Computed values

crystal & space group & functional & result \\
\hline
barium thioaluminate & Ama2 & r²SCAN+rVV10 & net magnetization 0.00 μB per atom \\
LaNiIn & P$\bar{6}$2m & r2SCAN meta-GGA & modulus of rigidity 26 GPa; elastic modulus 69 GPa \\
K$_2$CdGe$_5$S$_{12}$ & P1 & r²SCAN+rVV10 & average volume per atom 24.3 A^3/atom \\
Ca$_4$Fe$_3$TaO$_{12}$ & P$\bar{1}$ & r²SCAN+U & maximum on-site magnetic moment 3.94 μB; magnetisation μ$_{0M}$ 0.67 T; energy advantage of parallel spin alignment over the best alternative arrangement 6 meV per magnetic atom \\
Cd$_2$F & P$\bar{3}$m1 & HSE06 hybrid DFT & net magnetization 0.00 μB per atom \\
VWCl$_5$ & Cm & r²SCAN+U & maximum on-site magnetic moment 2.44 μB; magnetisation μ$_{0M}$ 0.00 T; energy advantage of parallel spin alignment over the best alternative arrangement -34 meV per magnetic atom \\
rubidium hexafluoroantimonate & R$\bar{3}$ & the RPA on formation and cohesion (on PBEsol's orbitals) & compound formation energy from RPA total energies -2.62 eV per atom; RPA atomization energy per atom 3.50 eV per atom \\
(NH$_4$)$_2$S$_4$ & P2$_1$2$_1$2 & a fit to the RPA's screening (on r²SCAN's bands) & screening wave vector 1.16 Å⁻¹ \\